AsGa₃S₃ (space group Cm, No. 8) by r2SCAN shifted to the HSE06 gap → n(589 nm) at 25° from the a axis 2.72, refractive index at 589 nm at 34° to the c axis 2.73, index of refraction for b-polarized light (589 nm) 2.75
Cl₂OU (space group Pbam, No. 55) by r2SCAN+U → spin splitting between the valence band edges 1.32 eV, width of the fully spin-polarized energy window above the CBM 1.03 eV
Au₂Si₄Th₃ (space group C2/m, No. 12) by r2SCAN meta-GGA → mean Bader charge on thorium atoms 1.79 e, mean Bader charge on gold atoms -1.66 e, mean Bader charge on silicon atoms -0.51 e
Ti3Mn4Ga (space group P4/mmm) by r2SCAN meta-GGA → plasma frequency ω_p 3.67 eV, root-mean-square Fermi velocity 2.84 ×10⁵ m/s, ρλ 11.5 ×10⁻¹⁶ Ω m², minimum plasma frequency 0.66 eV, maximum plasma frequency 4.47 eV, resistivity × MFP along the best axis 7.84 ×10⁻¹⁶ Ω m²